r2SCAN+rVV10 gives calcium-doped Hf0.5Zr0.5O2, monoclinic P21/c polymorph, 3.12% cation-site substitution, 1.56% of O sites vacant as compensation (clamped to the polar phase's (001) plane at -2% biaxial strain, in its own lowest orientation, one quasi-random Zr16Hf15CaO63 cell) (remark: not checked against measurements) a mean static permittivity (at fixed strain) of 17.5, a static permittivity normal to the film (at fixed strain, with its long axis along the film's normal and its twofold axis in the film's plane) of 15.1, a mean optical permittivity of 4.71, a lowest principal static permittivity (at fixed strain) of 14.8, a middle principal static permittivity (at fixed strain) of 18.4 and a highest principal static permittivity (at fixed strain) of 19.2.